Q: What does r2SCAN+U give for KNiO2 in Ima2?
A: The calculated band gap is 1.88 eV.

Q: What does PBE give for ScBeB in P-62m?
A: The volume is 11.3 Å³/atom.

Q: What does HSE06 give for Sm4Fe3GeO12 in P-1 (remark: 4f moments left out)?
A: The net moment is 0.20 μB/atom.

Task: estimate the r2SCAN+U result for Fe2(TeO3)3 in P6_3/m.
Answer: density 4.92 g/cm³ and energy above competing phases 20 meV/atom

Q: What does r2SCAN+rVV10 give for KFePO4 in I-4?
A: The volume is 14.6 Å³/atom.

Q: What does HSE06 give for Li4NF in I4_1/a?
A: The volume is 9.5 Å³/atom.

Task: estimate the r2SCAN result for SrCu(SeO3)2 in C2/c (remark: the magnetic order is undecided).
Answer: largest atomic moment 0.66 μB, magnetisation 0.00 T and lead of parallel spins over the best other order 0.0 meV per magnetic atom

Q: What does r2SCAN give for EuY2O4 in Cmcm?
A: The net moment is 0.00 μB/atom.